Simulation summary

crystal  space group  case  method  remark  result
ZrC (zirconium monocarbide)  Fm-3m  Ag diffusion by exchange with a vacancy, substitutional on the Zr site, paired with V_Zr  PBEsol on r2SCAN geometries  not checked against measurements; a lower resting form isn't counted; an upper bound; a lower path may be missing; activation energies built on it missed their lab check  migration barrier (in all three dimensions) 4.62 eV; top of the highest hop in which the guest moves (above the lowest guest-vacancy pair) 3.90 eV
Ti2AlC  P63/mmc  Re interstitial migration  optB86b-vdW on r2SCAN geometries  not checked against measurements  migration barrier (within the (001) plane) 0.75 eV; upper bound on the migration barrier (in all three dimensions) 6.70 eV; solution energy at the highest saddle (against bulk Re) 2.44 eV
Mo3Si  Pm-3n  W migration by the interstitial mechanism  PBEsol on r2SCAN geometries  not checked against measurements  migration barrier (in all three dimensions) 1.52 eV; solution energy at the highest saddle (against bulk W) 9.23 eV; energy of the true interstitial above the lowest form, where it takes a host atom's site 0.81 eV; migration barrier as a true interstitial, never resting on a host atom's site 1.08 eV
wurtzite BeO  P63mc  Cu migration by the interstitial mechanism, path: the lowest for long-range travel within one plane, charge 0  DFT-HSE06  not checked against measurements  migration barrier 0.80 eV
Ta2N (tantalum heminitride)  P-31m  Ir diffusion by exchange with a vacancy, substitutional on the Ta site, paired with V_Ta  optB86b-vdW on r2SCAN geometries  not checked against measurements; activation energies built on it missed their lab check  migration barrier (within the (001) plane) 3.08 eV; upper bound on the migration barrier (in all three dimensions) 3.12 eV; top of the highest hop in which the guest moves (above the lowest guest-vacancy pair) 1.83 eV
TaB2 (tantalum diboride)  P6/mmm  K diffusion by exchange with a vacancy, substitutional on the Ta site, paired with V_Ta  PBEsol on r2SCAN geometries  not checked against measurements; activation energies built on it missed their lab check  migration barrier (within the (001) plane) 6.72 eV; upper bound on the migration barrier (in all three dimensions) 8.91 eV; top of the highest hop in which the guest moves (above the lowest guest-vacancy pair) 3.77 eV
V2N  P-31m  Be migration by the interstitial mechanism  optB86b-vdW on r2SCAN geometries  not checked against measurements  migration barrier (within the (001) plane) 1.67 eV; migration barrier (in all three dimensions) 2.08 eV; solution energy at the highest saddle (against bulk Be) 4.20 eV
substitutional Zr–V_Ru pair diffusion along the Σ3 (111)[1-10] symmetric tilt grain boundary in CsCl-type RuAl  -  -  DFT-r2SCAN  not checked against measurements; the defect's lowest form includes an antisite, and might come apart  migration barrier (along [1-10]) 3.06 eV; migration barrier (along [11-2]) 3.06 eV; migration barrier in the easiest direction minus the bulk's 0.54 eV; migration barrier in the easiest direction minus the bulk's, plus the segregation energy -0.85 eV
Al3Sc (scandium trialuminide)  Pm-3m  Os diffusion by exchange with a vacancy, substitutional on the Al site, paired with V_Al  optB86b-vdW on r2SCAN geometries  not checked against measurements; activation energies built on it missed their lab check  migration barrier (in all three dimensions) 2.21 eV; top of the highest hop in which the guest moves (above the lowest guest-vacancy pair) 2.21 eV
NiSi2 (nickel disilicide)  Fm-3m  Nb interstitial migration  DFT-r2SCAN  not checked against measurements; a lower path may be missing  migration barrier (in all three dimensions) 5.43 eV; solution energy at the highest saddle (against bulk Nb) 5.68 eV
zircon (ZrSiO4)  -  Mn interstitial migration, path: the lowest for long-range travel along one line, charge 0  DFT-HSE06  an unconfirmed saddle; not checked against measurements  migration barrier 0.20 eV; migration volume (positive if pressure raises the barrier) -1.5 Å³
Ta2AlC  P63/mmc  Ge interstitial migration  PBEsol on r2SCAN geometries  not checked against measurements  migration barrier (within the (001) plane) 0.21 eV; upper bound on the migration barrier (in all three dimensions) 7.67 eV; solution energy at the highest saddle (against bulk Ge) 2.38 eV
Hf  P63/mmc  Be migration by the vacancy mechanism, on Hf's site, paired with a vacancy of Hf  RPBE on r2SCAN geometries  not checked against measurements  migration barrier (within the (001) plane) 0.78 eV; upper bound on the migration barrier (in all three dimensions) 0.90 eV; top of the highest hop in which the guest moves (above the lowest guest-vacancy pair) 0.78 eV; solute-vacancy binding energy (positive if they attract) -0.02 eV
IrSi (iridium monosilicide)  Pnma  Al interstitial migration, cell setting with b < a < c  optB86b-vdW on r2SCAN geometries  not checked against measurements  migration barrier (along [010]) 0.54 eV; migration barrier (within the (100) plane) 0.79 eV; migration barrier (in all three dimensions) 1.45 eV; solution energy at the highest saddle (against bulk Al) 1.70 eV
HfN (hafnium mononitride)  Fm-3m  Ir diffusion by exchange with a vacancy, substitutional on the N site, paired with V_N  optB86b-vdW on r2SCAN geometries  not checked against measurements; activation energies built on it missed their lab check  migration barrier (in all three dimensions) 3.31 eV; top of the highest hop in which the guest moves (above the lowest guest-vacancy pair) 2.84 eV
diffusion of the pair of substitutional Zn and a vacancy on Al sites along the coincidence interface of Al3Sc(111) with O-terminated α-quartz SiO2(0001)  -  near-coincidence 3:4 cell, rotated through 30°, SiO2 layer under 1.7% and 1.7% in-plane strain  DFT-r2SCAN  this method missed its lab check; an idealized interface; a lower structure may exist  migration barrier (along [10-1]) 2.60 eV; migration barrier (along [-12-1]) 2.60 eV; migration barrier in the easiest direction minus the bulk's 1.52 eV; migration barrier in the easiest direction minus the bulk's, plus the segregation energy -0.58 eV